First-principles data

Na2MgH4 (I4/mmm) | TASK | electron effective mass m*: 0.59 mₑ